Formula  Space group  System  Functional  Remark  Result
InLi2La  Fm-3m  external pressure of 0.5 GPa  PBEsol  -  lowest optical phonon at the zone centre (negative if imaginary) 95.96 cm⁻¹
ordered NiGe0.125Si0.875  Cm  (001)-plane biaxial strain: -1.6%  PET-OMAD-S (machine-learned potential)  -  energy relative to the unstrained cell 3.946 meV/atom; mean in-plane stress, positive in tension -3.396 GPa
ordered Hf0.5Ti0.5N  P-6m2  -  r2SCAN  -  density of states within about 0.2 eV of the Fermi level 0.277 states/eV per atom
Bi5AsSe3Te3  P3m1  +3% biaxial strain in the (0001) plane, other dimensions held  LDA  doubtful: the k-points may have missed a band edge, or a crossing of bands  calculated smallest direct gap 0.167 eV
RuDySi  Pnma  -  PBE  -  density of states within about 0.4 eV of the Fermi level 1.850 states/eV per atom; spin polarisation near the Fermi level -64.28 %; largest spin moment on one atom 4.792 μB
HfZr2Se6  P-3m1  -  r2SCAN  doubtful  density of states within about 0.2 eV of the Fermi level 0.228 states/eV per atom
Ba3SrTa2O9  P-3m1  -2% biaxial strain in the (11-20) plane  SevenNet-l3i5 (machine-learned potential)  -  energy relative to the unstrained cell 6.828 meV/atom; mean in-plane stress, positive in tension -3.562 GPa
CoCu3N  R3m  -  PET-OMat-S (machine-learned potential)  -  elastic constant C11 151.4 GPa; elastic constant C12 147.6 GPa; elastic constant C13 121.5 GPa; elastic constant C33 200.4 GPa; elastic constant C44 7.87 GPa